Calculated properties

Ge2 Si2 Ta1 Ti1(110) in F222, d$_{slab}$ = 8.5 Å | DFT (PBEsol) | surface formation energy: 2.34 J/m2
Au1 Ga1 Hf1(11-20) in P-6m2, d$_{slab}$ = 6.7 Å | MACE-MPA-0 (machine-learned potential) | surface formation energy: 1.52 J/m2
Pb5 S2 Se3(110) in C2/m, d$_{slab}$ = 4.1 Å | DFT (PBE) | surface formation energy: 0.35 J/m2
Zn5Se4Te in I-4m2, (100) surface, 4.1 Å film | SevenNet-l3i5 (machine-learned potential) | surface formation energy: 0.25 J/m2